Simulation summary

Compound  System  Functional  Remark  Excess specific resistance relative to the clean boundary [fΩ m²]  AR [fΩ m²]  Mean electron reflectance [%]  Landauer conductance divided by cross-sectional area [×10¹⁵ S/m²]
Al at the Σ3 [1-10] symmetric tilt grain boundary with (111) boundary plane in bcc Mo  substitutional at Mo site, 2.91 solute atoms/nm²  PBEsol + Landauer transport  the same calculation in r2SCAN missed its lab check on pure metals' clean boundaries; may not be converged  0.108  0.881  52.4  0.5953
B at the Σ3(111)[1-10] coherent twin boundary in fcc Cu  interstitial solute, N/A = 3.01 nm⁻²  r²SCAN + Landauer transport  this method missed its lab check on pure metals' clean boundaries; the solute hardly binds there; the solute's site lies off the boundary plane; may not be converged  0.191  0.216  19.4  0.8988